Calculations on perovskite SrTiO₃ with 5 Sr replaced by Ba in a supercell of 8 formula units (single SQS, zero stress, space group Cm, pseudocubic a ≤ b ≤ c) with DFT (LDA) (remark: the same calculation in PBEsol on the r2SCAN+rVV10 structure missed its lab check) yield an ε∞ along a of 6.37, an ion-clamped dielectric constant along b of 6.34 and an ε^∞_cc of 6.34. With a collision-limit estimate on ωB97M-V//PBE0-D3(BJ), we obtain for the gas-phase reaction GaMe2F → GaMeF + Me (remark: not checked against measurements) a log₁₀ of the upper-bound high-pressure-limit rate coefficient in s⁻¹ at 200 °C of -16.5, a log₁₀ of the upper-bound high-pressure-limit rate coefficient in s⁻¹ at 300 °C of -10.5 and a log₁₀ of the upper-bound high-pressure-limit rate coefficient in s⁻¹ at 400 °C of -6.2. Calculations on the gas-phase dissociative ionization e⁻ + InCl3(py) → InCl2(py)⁺ + Cl + 2 e⁻ (py: pyridine) with B2GP-PLYP-D3(BJ)//ωB97X-D3(BJ) (remark: not checked against measurements) yield a thermochemical threshold at 0 K of 10.44 eV. Calculations on I_P in free-standing monolayer phosphorene with hybrid DFT (HSE06) yield a lowest-energy charge state for a mid-gap Fermi level of 0.00 e and a q of the only stable charge state of 0.00 e. With RPBE//rev-vdW-DF2, we obtain for the reaction Ti(CH3CH(CH3)O)2* + H* → Ti(CH3CH(CH3)O)* + CH3CH(CH3)OH* on Si-terminated C54-TiSi2(111) (remark: this method puts whole depositions too far uphill) an energy of reaction with all species adsorbed separately of 0.46 eV. With ωB97M-V//ωB97X-D3(BJ), we obtain for the gas-phase ion-pair formation e⁻ + Hf(NMe2)2(OEt) → Hf(NMe2)(OEt)⁺ + NMe2⁻ + e⁻ (remark: not checked against measurements) a thermochemical threshold at 0 K of 9.13 eV. Calculations on Cd_{Si} in low quartz (silica) (overall spin moment 4 μB when the defect charge is +2, 3 μB when it is +1, metastable arrangement when it is +1) with DFT (r2SCAN) (remark: the same atoms are lower as another defect; the spin is unsure; one charge would lose its carrier to a band) yield a ΔQ (+2/+1) of 2.53 amu^½ Å and a maximum atomic displacement between charge states +2 and +1 of 0.17 angstrom. With r²SCAN+rVV10, we obtain for adsorbed SiH₂Cl₂ on the Si₀.₅Ge₀.₅(100)-2×1 surface with singly H-terminated dimers (one H per dimer atom) (0.82 intact molecules per nm²) (remark: one random arrangement of the alloy) a shortest non-bonded adsorbate Si to surface H distance of 2.94 angstrom, a largest Si-H bond length change, adsorbed minus free molecule of 0.004 angstrom and a largest Si-Cl bond length change, adsorbed minus free molecule of 0.003 angstrom.